Calculated properties

In4CaNa15O9F11 in Pm by r²SCAN => V/N 12.3 A^3/atom
Rb3K11Se3P4O16 in P1, temperature: 300, doping: 20 by a constant relaxation time in r2SCAN => CRTA Seebeck coefficient α at an n-type carrier density of 10²⁰ cm⁻³ and 300 K -207 uV/K, CRTA Seebeck coefficient α at a p-type carrier density of 10²⁰ cm⁻³ and 300 K 273 uV/K
Sn2IrO6 in Pmn21 by r2SCAN+rVV10 => heat of formation -1.62 eV per atom
Mo2ZrO5 in C2 by r²SCAN => maximum on-site magnetic moment 0.28 μB, saturation magnetic polarisation Js 0.00 T, absolute value of the spin polarization at EF 8 %
Ga2Ni3Sb4 in I-42m by r2SCAN+rVV10 => volumetric mass density 7.47 g/cm³, cohesive energy Ec 3.62 eV per atom, density of states at the Fermi level 0.23 per eV per atom
spinel Sc2MgTe4 by r2SCAN+rVV10 => heat of formation -1.32 eV per atom
Mg3MoN4 in P-62m by r²SCAN => V/N 10.3 A^3/atom
Mg2InO4 in Fd-3m by r²SCAN => maximum on-site magnetic moment 0.24 μB, saturation magnetic polarisation Js 0.14 T, absolute value of the spin polarization at EF 99 %, energy gain of the FM state over the most stable alternative spin configuration 8 meV per magnetic atom
Y2ZrN2S2 in C2/m by r2SCAN+rVV10 => calculated band-gap energy 1.82 eV
GeSe2 in P4_2/nmc by r2SCAN+rVV10 => heat of formation -0.27 eV per atom [experiment: GeSe2 (phase not stated): formation enthalpy = -90 kJ/mol, or -0.311 eV/atom (298 K)]
IrCo2Mn in P4mm by r²SCAN => volumetric mass density 12.20 g/cm³, signed distance to the hull of all other phases (positive above) 81 meV/atom, cohesive energy Ec 5.11 eV per atom, density of states at the Fermi level 0.68 per eV per atom
MnZn2Ga2P4 in P-421m by r2SCAN+rVV10 => maximum on-site magnetic moment 3.70 μB, saturation magnetic polarisation Js 0.00 T, energy gain of the FM state over the most stable alternative spin configuration -343 meV per magnetic atom
Y3Gd2CaNaO5Br2Cl4 in Cm by r²SCAN => volumetric mass density 4.28 g/cm³, signed distance to the hull of all other phases (positive above) 54 meV/atom, cohesive energy Ec 5.53 eV per atom
ScF3 in P222_1 by r²SCAN => high-frequency dielectric constant ε∞ (r2SCAN) 2.51
WVSi2 in P4/nmm by r²SCAN => magnetic moment 0.00 Bohr magnetons per atom
Bi3Se2S2 in C2/m by r2SCAN+rVV10 => V/N 29.4 A^3/atom
LaFe4Al8 in P1, (10-1) surface by r²SCAN => surface energy γ 1.42 J/m²
Pd3RuP5 in P6_3/mmc by r2SCAN+rVV10 => heat of formation -0.29 eV per atom
CrBaO3 in P4/mbm by r²SCAN => maximum on-site magnetic moment 1.62 μB, saturation magnetic polarisation Js 0.00 T
CdLiNaGe in Pnma, (100)-oriented surface by r²SCAN => vacuum work function 2.09 eV
NbFeO2F4 in P2_1 by r2SCAN+U+rVV10 => magnetic moment 0.00 Bohr magnetons per atom
Zr4V2CH in Fd-3m, spin-unpolarized by r²SCAN => calculated band-gap energy 0.00 eV
Zn3NiTe5 in P21 by r2SCAN+rVV10 (remark: the magnetic order is undecided) => maximum on-site magnetic moment 0.19 μB, saturation magnetic polarisation Js 0.00 T, absolute value of the spin polarization at EF 0.00 %, energy gain of the FM state over the most stable alternative spin configuration 0.0 meV per magnetic atom
GaCo2BiO5 in Cmcm by HSE06+D3 => magnetic moment 0.00 Bohr magnetons per atom
TiPtF4 in P2_1/m by r2SCAN+U (remark: the magnetic order is undecided) => saturation magnetic polarisation Js 0.05 T, absolute value of the spin polarization at EF 18 %, energy gain of the FM state over the most stable alternative spin configuration 0.0 meV per magnetic atom
Cr2Si in Pmmn by r²SCAN => magnetic moment 0.00 Bohr magnetons per atom
CdMnO3 in Pnma by r2SCAN+U => shear modulus μ 104 GPa, Young's modulus (Y) 265 GPa
NiVSi in P-62m, (11-21)-oriented surface by r²SCAN => surface energy γ 2.34 J/m²
VPd6Tl in Fm-3m, double counting: fixed, bands: r2scan, kelvin: 600 by r2SCAN+DMFT at 600 K with a fixed double counting, paramagnetic => calculated paramagnetic-phase band gap from dynamical mean-field theory 0.0 eV, DMFT long-time local moment along one axis in the paramagnetic state, maximum over sites 2.13 μB, max. local √⟨m_z²⟩ (DMFT) 2.59 μB
MnFeZr2O5N in P31m by r2SCAN+U => calculated band-gap energy 1.88 eV
V4GaS8 in F-43m, double counting: fixed, bands: pbesol, kelvin: 600 by PBEsol+DMFT at 600 K with a fixed double counting => minimum of the magnetic-ion character at the VBM and at the CBM (DMFT, 0 if gapless or if the gap is set by a wide band) 0.00 %
Ga3Fe4Ge in Im-3m by revTPSS => V/N 11.5 A^3/atom